With LAK on r2SCAN geometries, we obtain for an In atom (bonded to 5 O at 2.06 to 2.28 Å) in amorphous In-Ga-Zn-O (In:Ga:Zn = 5:1:6) (sample 5, generated by quenching, no defect introduced) (remark: such values missed their lab check, which had only other elements; a learned potential made the glass) a C_Q (e²qQ/h) of ¹¹⁵In of 182 MHz. Calculations on an O vacancy near the a-HfO2/monolayer-WS2 interface (a-HfO2 side, 4.3 Å from interface 2, site with 4 Hf nearest neighbors) with HSE06+D3(BJ) (remark: one site in one model; one charge is only metastable; includes a wider rearrangement of the stack; not converged with the cell's size; a lower structure may be missing; this method missed its lab check; includes rebonding) yield a configuration coordinate displacement ΔQ for the +2/0 transition of 26.4 amu^½ Å. Calculations on the removal of one surface atom as SiCl3(g) on H-passivated 4H-SiC(000-1), one H on each outermost C, after 6.1 HCl per nm² have been taken up (0.98 nm² surface cell) with rev-vdW-DF2//r2SCAN+rVV10 (remark: not checked against measurements; a rebuilt layer, which a real surface needn't reach; an upper bound; on the hexagonally stacked one of this polytype's two terraces) yield a ΔE_removal at the most favorable site found, with any ligands drawn from the surface of 2.94 eV. With r²SCAN, we obtain for a regular Ge–Ge bond carrying 2 additional H atoms, near the GeO2/Ge(001) interface (structural model 2) (distance from interface 1 into the Ge: 0.0 Å) (remark: one site in one model; the defect moves or rebonds away from this site; not checked against measurements) a total detachment energy of 2 H to free atoms at unchanged charge state 0 of 4.86 eV, an energy released on binding 2 free H atoms, E_F = E_VBM of Ge of 4.86 eV, an E_b relative to 2 isolated H atoms (E_b > 0 if bound), E_F at midgap of Ge of 4.86 eV and an E_b(2 H), free-atom reference, positive if bound, E_F at E_C(Ge) of 4.86 eV. With optB88-vdW on rev-vdW-DF2 geometries, we obtain for an ordered monolayer of the amine C18H39N (R-NH2 → RNH2*, R = octadecyl) on clean Ta(110) (molecules packed at 4.35 per nm², 1 to a cell) (remark: this kind of calculation missed its lab check; such changes were mostly too negative; noisy by about 0.05 eV) a work function difference (coated minus uncoated) of -2.79 eV. Calculations on an arsenic substitutional on nitrogen neighboring a boron substitutional on gallium in wurtzite GaN (space group P63mc) (charge +4, C1 symmetry, local vibrational mode: the 2nd highest of 5 found about its light atoms) with HSE06 at r2SCAN's lattice (remark: further local modes may be missing) yield a harm. freq. of 1009 cm^-1. With r2SCAN ΔSCF on r2SCAN+rVV10 geometries, we obtain for a C atom (in C3H9Si; bonded to 3 H and Si; C-Si 1.87 Å; one of 2 alike) of reacted SiMe3Cl (split into C3H9Si (on O) and Cl (on Y)) on bixbyite-phase Y2O3(111) after hydroxylation, with 3.1 OH/nm² in bridging positions (adsorbed at an areal density of 0.52/nm²) (remark: not checked against measurements; other products may be lower) a C 1s core-level shift with respect to C bound to 3 H and Si in gaseous trimethylchlorosilane of -1.94 eV, an initial-state C 1s chemical shift relative to C bonded to 3 H and Si in gaseous chlorotrimethylsilane (SiMe3Cl) of -1.00 eV and a screening part of the carbon 1s chemical shift, ref. C bound to 3 H and Si in gaseous TMCS of -0.94 eV. Calculations on a gain peak (mostly the Ge-H stretch of GeH bonded to three Ge) in the infrared difference spectrum (after less before, reacting groups only, field normal to the surface, 20 cm-1 line width) of the step B2H6(g) → BH3* + BH3(g) (at two bonded surface atoms (bare Ge and bare Ge)) on Ge(110) surface with all other sites capped by H (cell area 1.4 nm²) with r2SCAN+rVV10 (remark: the product may have lower forms) yield a harm. freq. of 2070 cm^-1. With RPBE//rev-vdW-DF2, we obtain for the loss of one H atom from adsorbed Ir(CH2CHCH2)(CO)3 to the Ir(100) surface, leaving Ir(CH2CHCH)(CO)3* and H* (remark: it probably has a faster way to split) an intrinsic activation energy of the surface step, from the adsorbed reactant of 0.63 eV and a transition-state energy relative to the gas-phase reactant of -2.36 eV. Calculations on gaseous ZnMeF (name: fluoro(methyl)zinc) with binary-encounter-Bethe (BEB) theory on G0W0 levels//ωB97X-D3(BJ) (remark: not checked against measurements) yield an electron ionization (EI) cross-section peak energy of 97 eV. Calculations on interstitial Ag in β-Si3N4 (space group P63/m) (charge -2, spin 1/2, about Cs symmetry, nucleus: N with 3 Si at 1.73 to 1.77 Å, 3.38 Å from the atom with the most spin, mean of 2 alike) with HSE (remark: this charge is never the stable one) yield an a_iso(¹⁴N) of 8.29 MHz, a ¹⁴N anisotropic hyperfine constant b (A∥ = a + 2b) of 1.22 MHz, an e²Qq/h (¹⁴N) of -2.30 MHz, an asymmetry parameter η of 0.07, a Voronoi atomic spin population ρ of 0.028 electrons and a net s-electron spin within the atom's projector augmented-wave sphere of 0.003 electrons. Calculations on the recoil ejection of SiF from the surface of HF-modified Si(100) (1.7 HF nm⁻² added to the bare p(2×2) buckled-dimer surface) (COM kick to SiF along the outward normal, 3 Si-Si bonds to slab, group's Si at depth 1.50 Å from topmost atom, A_cell = 1.18 nm², T = 0 K) with RPBE on r2SCAN geometries (remark: the same calculation in r2SCAN missed its lab check on differences between elements' cohesive energies) yield an energy to remove a neutral SiF fragment to infinity without any relaxation of 5.52 eV.